DFT results

compound  system  functional  remark  result
scission by aqueous HF2⁻ of the Sn–N bond in a SnF3-NHSn(OH)3 cluster modeling the oxidized surface of tin nitride  with 3 extra explicit water molecules and 1 M etchant, route where the new group first attaches to the metal  LC-ωPBE-D3(BJ)/SMD//B3LYP-D4  this method missed its lab check; includes the metal's uptake of water; the metal may hold too few waters; forms with a further bridge, which can be much lower, were left out  Gibbs energy of the reactant complex relative to the separated reactants (25 °C) -159.0 kJ/mol; Gibbs energy of the first transition state relative to the separated reactants (Sn-F forms and H transfer, 25 °C) -123.7 kJ/mol; Gibbs energy of the first intermediate relative to the separated reactants (with the bond whole and a new group other than water on the metal, 25 °C) -202.7 kJ/mol; Gibbs energy of the second transition state relative to the separated reactants (Sn-F forms, Sn-O breaks and H transfer, 25 °C) -129.2 kJ/mol; Gibbs energy of the second intermediate relative to the separated reactants (with the bond whole and a new group other than water on the metal, 25 °C) -221.9 kJ/mol; Gibbs energy of the third transition state relative to the separated reactants (Sn-O forms, Sn-N breaks and H transfer, 25 °C) -105.0 kJ/mol
α-AlF3(01-12) with one added AlF3 unit  reaction Al* + 3 F* + Hdmae(g) → AlF2(dmae)(g) + HF(g) (dmae = 2-dimethylaminoethoxide) at the added Al atom (originally bonded to 5 F), 1.92 nm² cell  r²SCAN+rVV10  this method missed its lab check on which materials etch  overall reaction energy per atom removed 2.60 eV